Q: What does HSE06 on r²SCAN geometries give for an O atom (of a hydroxyl; neighbours Ga at 1.93 Å (which has 3 O), In at 2.62 Å (6 O); H at 0.992 Å; 0.99 Å from the defect) at interstitial H (charge -1; as a hydroxyl; nearest metals Ga at 2.2 Å, Zn at 2.3 Å, Ga at 2.7 Å, Ga at 2.7 Å and In at 3.0 Å) in InGaZnO4 (amorphous) (remark: such values missed their lab check; a learned potential made the glass; metals trap two of the electrons, and in HSE06 such forms are almost never as stable as charge +1)?
A: The ¹⁷O quadrupolar coupling constant C_Q is 5.74 MHz and the EFG tensor asymmetry is 0.54.

Task: estimate the r²SCAN+rVV10 result for a Cl atom (bonded to Al; accepting an H bond from O; one of 2 alike) of intact adsorbed AlMeCl2 on am-SiO2 with a surface OH concentration of 4.1 per nm² (coverage 0.69 per nm²) (remark: one small patch, and a learned potential made the glass; the surface is metastable, as it has a lower form).
Answer: d_Cl-Al 2.15 Å, H···A hydrogen-bond length (accepted from O) 2.33 Å and Δz above the uppermost heavy atom of the adsorbate-free surface 2.5 Å